Calculated properties

Formula	System	Method	Remark	(+1/0) charge-transition level measured from the valence-band top of bixbyite In₂O₃ [eV]
W_In-H complex near the amorphous Al₂O₃/bixbyite In₂O₃(001) interface	located in bixbyite-type In₂O₃ at a distance of 0.9 Å from interface 1	hybrid DFT (HSE06)	one site in one model; one charge is only metastable; this method missed its lab check	3.70